Simulation summary

r2SCAN+rVV10 run on RuIrTe4 in P21/c, (010) surface finished: γ_surf = 0.9 J m-2
r2SCAN meta-GGA run on triclinic CuMg4Zn12Be2AlTe20 in P1 finished: G = 23 GPa, Young's modulus of elasticity = 59 GPa
r2SCAN meta-GGA run on cubic SrHf7N8 in Fm-3m finished: net magnetic moment μ = 0.0 μ_B/atom
r2SCAN meta-GGA run on monoclinic Sn5O6 in C2/c finished: calculated VBM–CBM gap = 1.8 eV
r2SCAN meta-GGA run on monoclinic MnFe3PTe2Cl2 in Pc finished: E_f = -0.6 eV/atom
r2SCAN meta-GGA run on ScNb2N3 in C2/m finished: G = 160 GPa, Young's modulus of elasticity = 403 GPa
r2SCAN meta-GGA run on orthorhombic ordered In1.5Ga0.5O3 in Pmmn finished: G = 67 GPa, Young's modulus of elasticity = 179 GPa
r2SCAN meta-GGA run on orthorhombic Tl3Ni6S8 in Amm2 finished: average volume per atom = 22 Å3/atom
an optimally tuned hybrid with spin-orbit coupling run on rhombohedral Cs3Cu3Sb2O8 in R-3m finished: calculated VBM–CBM gap = 4.0 eV
r2SCAN meta-GGA run on rhombohedral CoPdPt2 in R-3m finished: E_f = -0.1 eV/atom
RPBE run on NiAs-type CoSb (20-21), slab: large finished: adsorption energy of atomic hydrogen at the GGA-RPBE level = -0.44 eV, adsorption energy of atomic sulfur at the GGA-RPBE level = -0.64 eV, RPBE adsorption energy difference E_ads(H) − E_ads(S) = 0.20 eV
r2SCAN+U+rVV10 run on orthorhombic CuMg(OH)3 in P2_12_12_1 finished: bulk modulus B = 48 GPa
r2SCAN+rVV10 run on cubic Mg3CrGa12As16 in I-43m finished: average volume per atom = 23 Å3/atom
r2SCAN meta-GGA run on NdMg12 in I4/mmm, interstitial H (remark: 4f moments left out) finished: binding energy E_b of one inserted H atom = 0.06 eV, effective volume of one added hydrogen atom = 1.4 Å³, ΔM_tot of the cell on adding one H atom = 0.00 μB
r2SCAN meta-GGA run on Pd3Sn2Ge in P21/c finished: G = 41 GPa, Young's modulus of elasticity = 111 GPa
r2SCAN meta-GGA run on monoclinic Al3BN4 (010) in Cm finished: γ_surf = 1.9 J m-2